We ran r2SCAN on O at a vacancy of Si near Si on Ti's site in Ti₅Si₃ [P6₃/mcm] (one Ti(4d) atom replaced) (remark: probably only metastable against splitting into two defects) and found that its distance from the O defect atom to the nearest Si site of the perfect lattice is 1.06 Å.